According to DFT-r2SCAN, KTi2SbO6 (space group No. 15) has a closest Ti–O contact distance of 1.76 Å, a closest Sb–O contact distance of 1.98 Å and a closest K–O contact distance of 2.63 Å. At the DFT-r2SCAN level, Ni3Sn4 (space group No. 12) shows a closest Ni–Sn contact distance of 2.53 Å. At the r2SCAN+rVV10 level, Cs2TiI2Cl4 (space group No. 139) shows a closest Ti–Cl contact distance of 2.34 Å, a closest Ti–I contact distance of 2.78 Å and a closest Cs–Cl contact distance of 3.73 Å. According to DFT-r2SCAN, Sr2PtGe (space group No. 11) has a closest Pt–Ge contact distance of 2.51 Å, a closest Sr–Pt contact distance of 3.05 Å and a closest Sr–Ge contact distance of 3.10 Å. According to r2SCAN+rVV10, Tl2SbBr5 (space group No. 5) has a closest Sb–Br contact distance of 2.62 Å and a closest Tl–Br contact distance of 3.19 Å. At the DFT-r2SCAN level, Gd2Pd2Pb (space group No. 127) shows a closest Pd–Pd contact distance of 2.77 Å, a closest Gd–Pd contact distance of 2.90 Å and a closest Pd–Pb contact distance of 3.09 Å. According to DFT-r2SCAN, Ti5Ru4Ir (space group No. 123) has a closest Ti–Ru contact distance of 2.63 Å and a closest Ti–Ir contact distance of 2.69 Å. At the DFT-r2SCAN level, ScCo6Ge6 (space group No. 44) shows a closest Co–Ge contact distance of 2.39 Å, a closest Ge–Ge contact distance of 2.44 Å and a closest Sc–Ge contact distance of 2.63 Å. At the r2SCAN+rVV10 level, CsOsOBr4 (space group No. 12) shows a closest Os–O contact distance of 1.88 Å, a closest Os–Br contact distance of 2.48 Å and a closest Cs–Br contact distance of 3.50 Å. At the DFT-r2SCAN level, PuGeF6 (space group Fm-3m) shows a closest Pu–F contact distance of 2.17 Å and a closest Ge–F contact distance of 2.20 Å. At the r2SCAN+rVV10 level, H2S (space group I41/acd) shows a closest H–S contact distance of 1.34 Å. According to DFT-r2SCAN, CeSc3Ru3 (space group No. 160) has a closest Ce–Ru contact distance of 2.52 Å and a closest Sc–Ru contact distance of 2.69 Å.